compound; case; theory; remark; Rice-Wang change in work of separation per solute atom, solute at its most stable site on either fracture surface (negative if embrittling) [eV]
Rh at the Σ9 symmetric tilt boundary with GB plane (114) and tilt axis [11̄0] in bcc Mo; 1 solute atom per 0.84 nm²; RPBE; only its sign in r2SCAN was checked against measurements; -0.25